Simulation summary

Calculations on the reaction Ni(tmeda)Cl* → NiCl* + tmeda* on Al/Ni-terminated NiAl(110) (tmeda: tetramethylethylenediamine) with harmonic transition-state theory on RPBE//rev-vdW-DF2 yield a log10 of the forward rate coefficient in s⁻¹ at 200 °C of 8.1, a log10 of the forward rate coefficient in s⁻¹ at 300 °C of 9.0, a log10 of the forward rate coefficient in s⁻¹ at 400 °C of 9.7 and a log10 kb (s⁻¹ per site, unit coverages) at 300 °C of 11.4.
Calculations on the elementary step SiFCH₃* + * → CH₃* + SiF* on Si-terminated TaSi₂(101̄2) with harmonic transition-state theory on RPBE//rev-vdW-DF2 (remark: the barrier may be too low, as DFT didn't follow the whole path) yield a log10 of the forward rate coefficient in s⁻¹ at 200 °C of -0.2, a log10 of the forward rate coefficient in s⁻¹ at 300 °C of 1.9, a log10 of the forward rate coefficient in s⁻¹ at 400 °C of 3.4 and a log10 kb (s⁻¹ per site, unit coverages) at 300 °C of 2.0.
Calculations on CoHCl(a) → CoCl(a) + H(a) on CoAl(110)-Al/Co with harmonic transition-state theory on optB88-vdW//rev-vdW-DF2 (remark: the same calculation in rev-vdW-DF2 missed its lab check on barriers; the program warned about an electronic state) yield a log10 of the forward rate coefficient in s⁻¹ at 200 °C of 12.8, a log10 of the forward rate coefficient in s⁻¹ at 300 °C of 12.9, a log10 of the forward rate coefficient in s⁻¹ at 400 °C of 12.9 and a log10 kb (s⁻¹ per site, unit coverages) at 300 °C of 10.1.
With harmonic transition-state theory on RPBE//rev-vdW-DF2, we obtain for the elementary step CHNH* → CNH* + H* on the Al-terminated (110) surface of γ-TiAl a log10 of the forward rate coefficient in s⁻¹ at 200 °C of 11.2, a log10 of the forward rate coefficient in s⁻¹ at 300 °C of 11.6, a log10 of the forward rate coefficient in s⁻¹ at 400 °C of 11.9 and a log10 kb (s⁻¹ per site, unit coverages) at 300 °C of 7.8.
With harmonic transition-state theory on r²SCAN+rVV10//rev-vdW-DF2, we obtain for the reaction Mo(CO)2* → Mo(CO)* + CO* on Si-terminated tetragonal MoSi2(112) (remark: the same calculation in rev-vdW-DF2 missed its lab check on barriers) a log10 of the forward rate coefficient in s⁻¹ at 200 °C of -4.3, a log10 of the forward rate coefficient in s⁻¹ at 300 °C of -1.3, a log10 of the forward rate coefficient in s⁻¹ at 400 °C of 0.8 and a log10 kb (s⁻¹ per site, unit coverages) at 300 °C of 10.1.
Calculations on Ru(c-C(CHCH₃)CHCHCHCHCH)(CH₂CHCHCH₂)* → Ru(CH₂CHCHCH₂)* + c-C(CHCH₃)CHCHCHCHCH* on Ru(101̄1) with harmonic transition-state theory on r²SCAN+rVV10//rev-vdW-DF2 (remark: the same calculation in rev-vdW-DF2 missed its lab check on barriers; a bond is so stretched that an adsorbate may be little more than its pieces; no saddle, and the path may rise further) yield a log10 of the forward rate coefficient in s⁻¹ at 200 °C of 11.8, a log10 of the forward rate coefficient in s⁻¹ at 300 °C of 12.0 and a log10 of the forward rate coefficient in s⁻¹ at 400 °C of 12.1.
Calculations on RhI₃(a) → RhI₂(a) + I(a) on RhAl(110)-Al/Rh with harmonic transition-state theory on RPBE//rev-vdW-DF2 yield a log10 of the forward rate coefficient in s⁻¹ at 200 °C of 11.6, a log10 of the forward rate coefficient in s⁻¹ at 300 °C of 11.7, a log10 of the forward rate coefficient in s⁻¹ at 400 °C of 11.8, a log10 kb (s⁻¹ per site, unit coverages) at 300 °C of 8.7 and a log10 of the reactive sticking coefficient at 300 °C of 0.0.
With harmonic transition-state theory on rev-vdW-DF2, we obtain for the SiClCH₃* ⟶ SiCH₃* + Cl* dissociation on the mixed Ru/Si-terminated (110) facet of RuSi (CsCl type) (remark: this method missed its lab check on barriers) a log10 of the forward rate coefficient in s⁻¹ at 200 °C of 7.6, a log10 of the forward rate coefficient in s⁻¹ at 300 °C of 8.5, a log10 of the forward rate coefficient in s⁻¹ at 400 °C of 9.1 and a log10 kb (s⁻¹ per site, unit coverages) at 300 °C of 11.6.
With harmonic transition-state theory on r²SCAN+rVV10//rev-vdW-DF2, we obtain for AlBr* dissociation to Al* and Br* on Al-terminated Al₃Ti(110) (remark: the same calculation in rev-vdW-DF2 missed its lab check on barriers) a log10 of the forward rate coefficient in s⁻¹ at 200 °C of 4.5, a log10 of the forward rate coefficient in s⁻¹ at 300 °C of 5.9, a log10 of the forward rate coefficient in s⁻¹ at 400 °C of 6.9, a log10 kb (s⁻¹ per site, unit coverages) at 300 °C of 8.3 and a log10 of the reactive sticking coefficient at 300 °C of 0.0.
Calculations on Br atom transfer from adsorbed MoBr₄ to the Si-terminated Mo₃Si(110) surface, leaving MoBr₃* with harmonic transition-state theory on rev-vdW-DF2 (remark: this method missed its lab check on barriers; it probably has a faster way to split) yield a log10 of the forward rate coefficient in s⁻¹ at 200 °C of 11.0, a log10 of the forward rate coefficient in s⁻¹ at 300 °C of 11.3, a log10 of the forward rate coefficient in s⁻¹ at 400 °C of 11.6, a log10 kb (s⁻¹ per site, unit coverages) at 300 °C of 5.5 and a log10 of the reactive sticking coefficient at 300 °C of 0.0.
With harmonic transition-state theory on rev-vdW-DF2, we obtain for the reaction CH2CO* + O* → CHCO* + OH* on W(110) (remark: this method missed its lab check on barriers) a log10 of the forward rate constant in s⁻¹ at 200 °C, per site at unit coverages of -1.3, a log10 of the forward rate constant in s⁻¹ at 300 °C, per site at unit coverages of 1.3, a log10 of the forward rate constant in s⁻¹ at 400 °C, per site at unit coverages of 3.2 and a log10 kb (s⁻¹ per site, unit coverages) at 300 °C of 5.8.
With harmonic transition-state theory on r²SCAN+rVV10//rev-vdW-DF2, we obtain for CH₃N(CH₂)CHCHN(CH₂)CH₃(ads) → CH₃N(CH₂)CHCN(CH₂)CH₃(ads) + H(ads) on Ni-terminated δ-Ni₂Si(100) (axes b < a < c) (remark: the same calculation in rev-vdW-DF2 missed its lab check on barriers) a log10 of the forward rate coefficient in s⁻¹ at 200 °C of 0.5, a log10 of the forward rate coefficient in s⁻¹ at 300 °C of 2.8, a log10 of the forward rate coefficient in s⁻¹ at 400 °C of 4.5 and a log10 kb (s⁻¹ per site, unit coverages) at 300 °C of 9.5.
Calculations on the reaction NbCp(CO)* → Nb(CO)* + (Cp)* on Si-terminated NbSi2(10-12) with harmonic transition-state theory on optB88-vdW//rev-vdW-DF2 (remark: the same calculation in rev-vdW-DF2 missed its lab check on barriers; the surface itself rearranges; the barrier may be too low, as DFT didn't follow the whole path) yield a log10 of the forward rate coefficient in s⁻¹ at 200 °C of -17.1, a log10 of the forward rate coefficient in s⁻¹ at 300 °C of -11.8, a log10 of the forward rate coefficient in s⁻¹ at 400 °C of -8.0 and a log10 kb (s⁻¹ per site, unit coverages) at 300 °C of 0.9.
With harmonic transition-state theory on optB88-vdW//rev-vdW-DF2, we obtain for SiF₃N(CH₃)₂* → N(CH₃)₂* + SiF₃* over the Si-terminated (011) facet of PtSi (b < a < c) (remark: the same calculation in rev-vdW-DF2 missed its lab check on barriers) a log10 of the forward rate coefficient in s⁻¹ at 200 °C of 8.7, a log10 of the forward rate coefficient in s⁻¹ at 300 °C of 9.3, a log10 of the forward rate coefficient in s⁻¹ at 400 °C of 9.7, a log10 kb (s⁻¹ per site, unit coverages) at 300 °C of 0.2 and a log10 of the reactive sticking coefficient at 300 °C of -1.8.
Calculations on H atom transfer from adsorbed AlH(CH₃)₂ to the Al-terminated RuAl(100) surface, leaving Al(CH₃)₂* with harmonic transition-state theory on RPBE//rev-vdW-DF2 yield a log10 of the forward rate coefficient in s⁻¹ at 200 °C of 3.8, a log10 of the forward rate coefficient in s⁻¹ at 300 °C of 5.6, a log10 of the forward rate coefficient in s⁻¹ at 400 °C of 6.8, a log10 kb (s⁻¹ per site, unit coverages) at 300 °C of 11.2 and a log10 of the reactive sticking coefficient at 300 °C of -2.4.
With harmonic transition-state theory on rev-vdW-DF2, we obtain for MoCl₄(ads) → MoCl₃(ads) + Cl(ads) on Mo(110) at a H precoverage of 5.3 nm⁻² (supercell area of 1.12 nm²) (remark: this method missed its lab check on clean surfaces' barriers; it may split as it lands; the barrier may be too low, as DFT didn't follow the whole path; may be too fast, as any rise to the separated fragments isn't counted) a log10 of the forward rate coefficient in s⁻¹ at 200 °C of 9.4, a log10 of the forward rate coefficient in s⁻¹ at 300 °C of 10.0 and a log10 of the forward rate coefficient in s⁻¹ at 400 °C of 10.4.